Computed values

r2SCAN molecular dynamics predicts that the oxygen recoil atom in hafnia (monoclinic baddeleyite structure, axes a < b < c, β = 99°, bonded to 3 Hf, 192-atom cell at 0 K, kicked along [0.28 -0.91 -1], 45° from pointing at a bonded neighbour, on a line that passes 0.3 Å from the O atom 2.5 Å ahead) (remark: not checked against measurements) has a stored energy E_stored of the relaxed displacement damage from a primary knock-on atom of 39.1 eV of 5.08 eV and a stored energy E_stored of the relaxed displacement damage from a primary knock-on atom of 42.8 eV of 5.08 eV.
HSE06 predicts that an O-vacancy–F complex near the interface of SiO₂ on the basal polar faces of 4H-SiC (5.0 Å into the amorphous SiO2 from interface 1, the Si face, (0001), of 4H-SiC against SiO2) (remark: one site in one model) has an integrated spin density in charge state +1 of 0.00 Bohr magnetons, a shortest bond length of the F atom, to Si, charge state +1 of 1.756 angstrom and an IAO partial charge on F (charge state +1) of -0.45 e.
r2SCAN+rVV10 gives the 8-formula-unit perovskite SrZrO₃ cell containing 1 La and 1 Li in place of Sr atoms (lowest arrangement found, stress-free, space group Pm) (remark: not checked against measurements) a normalized projection of the VBM onto O atoms of 0.95, a Zr contribution to the conduction band minimum of 0.83, a Sr contribution to the conduction band minimum of 0.09 and an O contribution to the conduction band minimum of 0.07.
HSE06-D3(BJ)//r2SCAN+rVV10 gives the etch step *AlCl + HF(g) → *AlCl-F + H (on 1 O) (HF splitting its H-F bond) on chlorinated α-Al₂O₃(0001) (terminal Cl: 5.1 nm⁻², bridging OH: 5.1 nm⁻²) (1.37 nm² cell) (remark: the saddle may be that of another motion) a calculated band gap of the thin slab at the transition state, including surface states of 6.60 eV.